Computed values

Formula; Space group; Case; Theory; Remark; Result; experimental value
Ni4Au2Si7; C2/m; -; r2SCAN+rVV10; -; "density 7.71 g/cm³; energy above competing phases -1 meV/atom; cohesive energy 5.03 eV/atom; states at Fermi level 0.14 per eV per atom"; -
Zr4O; R-3; -; r2SCAN; -; volume 19.1 Å³/atom; -
KCuO; I4/mmm; neutral O vacancy; r2SCAN; -; change of the net moment by a vacancy 0.00 μB; -
BiCuS2; Pnma; -; HSE06; -; "computed least direct gap 1.48 eV; computed band gap with spin-orbit coupling 1.08 eV"; band gap = 1.65 eV (approximate value), band gap = 1.65 eV
strontium pyroantimonate weberite; -; -; r2SCAN+rVV10; -; "shear modulus 90 GPa; Young's modulus 225 GPa"; -
HfAl4C4; P-3m1; arsenic dissolved at low concentration; r2SCAN; -; "heat of solution of As on C's site 0.20 eV; heat of solution of As on C's site at saturation 1.06 eV; change of volume by one atom of As on C's site 14.7 Å³"; -
Rh2MnGa; Fm-3m; -; r2SCAN; -; formation energy -0.69 eV/atom; -
Ba2LaPd9; R-3m; (0001) surface; r2SCAN; -; surface energy 0.77 J/m2; -
Hf5Ir3; P6122; -; r2SCAN; -; "shear modulus 54 GPa; Young's modulus 146 GPa"; -
InGa3Sb4; P-43m; -; HSE06; -; "computed least direct gap 0.52 eV; computed band gap with spin-orbit coupling 0.27 eV"; Ga0.75In0.25Sb (alloy, F-43m): band gap = 0.5 eV (polycrystal, 300 K, electrical and optical)
inverse perovskite Ti3InN; -; -; r2SCAN+rVV10; -; "density 6.18 g/cm³; energy above competing phases 27 meV/atom; cohesive energy 5.45 eV/atom; states at Fermi level 0.44 per eV per atom"; density = 6.15 g/cm³ (cubic, X-ray density)
La3Bi2Te; Immm; (010) surface plane; r2SCAN; -; adsorption energy of whole H2O in r2SCAN -0.77 eV; -
stannite-type CZGS; -; -; HSE06; -; computed band gap 1.64 eV; band gap = 2.25 eV (stannite, 300 K, direct)
ZrCoGa; P-62m; (11-21) surface plane; RPBE; -; adsorption energy of N by RPBE -1.13 eV; -
Si2Se; Cmcm; -; r2SCAN+rVV10; -; "shear modulus 27 GPa; Young's modulus 67 GPa"; -
Mn4RuSi3; P-31m; -; r2SCAN; -; volume 13.3 Å³/atom; -
K16Na16SnO3(TeO3)15; P3; -; r2SCAN; -; "density 3.71 g/cm³; energy above competing phases 67 meV/atom; cohesive energy 3.71 eV/atom"; -
yttrium cyanamide (Y2(CN2)3); R-3c; -; r2SCAN+rVV10; -; bulk modulus 81 GPa; -
Y4Pt3Si; Pmm2; -; r2SCAN; -; formation energy -1.22 eV/atom; -
Sm8Pd7TlSb16; I-4m2; -; r2SCAN; -; volume 24.5 Å³/atom; -
Pb3GeTe4; Pm-3m; (100) surface plane; r2SCAN+rVV10; "from the mean of two faces 0.6 eV apart; the crystal distorts in a learned potential"; "semilocal electron affinity 4.02 eV; semilocal ionisation energy 4.40 eV"; -
6-manganese tetraphosphide; P-1; (122) surface plane, non-spin-polarized; r2SCAN; -; surface energy 1.18 J/m2; -
HfVO4; C2/m; (010) surface plane, on: cation; r2SCAN; with the H2O split; adsorption energy of H2O on a metal or metalloid ion less that of NH3 -0.11 eV; -
TiMnPt2; P4/mmm; -; r2SCAN; -; bulk modulus 190 GPa; -
Eu3V2O7; I4/mmm; -; r2SCAN; -; formation energy -3.11 eV/atom; -
BaCuSb2; Cmcm; -; r2SCAN+rVV10; -; formation energy -0.68 eV/atom; -
RbLiS; P4/nmm; (001) surface plane; r2SCAN; -; surface energy 0.15 J/m2; -
Sc32GaSb31; Im-3m; no spin; r2SCAN; -; "density 5.78 g/cm³; cohesive energy 3.96 eV/atom; states at Fermi level 0.889 per eV per atom"; -
γ-titanium monoaluminide; -; non-spin-polarized; r2SCAN; -; "density 3.87 g/cm³; cohesive energy 4.58 eV/atom; states at Fermi level 0.779 per eV per atom"; "TiAl (L1_0, P4/mmm): cohesive energy = 4.51 eV per atom; TiAl (γ, P4/mmm): density = 3.7 g/cm³"
K3AgSn3Se8; P4/nbm; -; r2SCAN+rVV10; -; magnetic moment 0.00 μB/atom; -
HfZr2Ge2; P4/mbm; (210) surface; r2SCAN+rVV10; -; surface energy 2.29 J/m2; -
orthorhombic silicon(IV) selenide; Ibam; As_{Si}; the study of a defect (r2SCAN+rVV10, against HSE06's band edges); -; defect's formation energy in mid-gap, under the growth that favours it 0.99 eV; -